Simulation summary

With r²SCAN, we obtain for Co6Ni9Ga in P-6m2 an atomic volume of 10.8 Å^3/atom.
With an optimally tuned hybrid (PBE-based), we obtain for Sr4HfO6 in R-3c an optimally tuned short-range exact-exchange fraction of 26.5 % and a second central moment of the Wannier function used in the tuning procedure of 1.33 Å².